Calculated properties

* hydrogen-terminated silicon (100)-(2×1) with one hydrogen atom at each end of every dimer, band of the C-C stretch of CH3 bonded to C (mixed with the wag of CH2 bonded to C and Si; one mode per cell) at the reacting site after the step Si-H* + Si(nPr)(OMe)3 → Si-Si(nPr)(OMe)2* + MeOH, 1.2 nm² cell: r²SCAN+rVV10 (remark: not checked against measurements; this method's intensities are noisy on Si and Ge, and weak ones by twofold or more; the product may have lower forms) per-cell infrared absorption intensity for light polarized normal to the surface 0.1 km/mol
* a-SiO₂ (4.1 OH/nm²), band of the Si-O stretch of OH bonded to Si (mixed with the motion of the slab's own bonds; the higher in wavenumber of 2 such; one mode per cell) at the reacting site before the step O-H* + Si2Cl6 → O-Si(SiCl3)Cl2* + HCl (SiCl3 = trichlorosilyl), 1.5 nm² cell: rev-vdW-DF2 (remark: not checked against measurements; one small patch, and a learned potential made the glass) per-cell infrared absorption intensity for light polarized normal to the surface 48 km/mol